First-principles data

r2SCAN fit to orders, mean field predicts that Cr2SeS2 (C2/c) (transition: Curie) has a mean-field Curie temperature by the fit to orders of 347 K.

r2SCAN+rVV10 fit to orders, mean field predicts that CrSI (No. 131) (transition: Curie) has a mean-field Curie temperature by the fit to orders of 262 K.